Calculated properties

| compound | space group | system | method | remark | result |
|---|---|---|---|---|---|
| Al₆Ge₅ | #167 | Ge-site Sb (6-fold site), 1 out of 30 | PBEsol | doubtful: the k-points may have missed a band edge, or a crossing of bands | theoretical widest gap near the Fermi level 0.435 eV |
| Al5AsSb4 | Imm2 | (100) surface, 8.6 Å film | r2SCAN+rVV10 | - | electron affinity 4.15 eV |
| Fe₉Pt₂Ni | #123 | neutral Fe antisite on the Pt site, 48-atom simulation cell | PBEsol | - | mean outward shift of the defect site's first shell of neighbours -0.041 Å; largest shift of a host atom 0.061 Å |
| Ge2S3Se | Cm | P substituting for S (site 2 of 3), 16.7% P | r2SCAN+D3(BJ) | - | net spin moment of the cell 1 μB; largest spin moment on one atom 0.421 μB |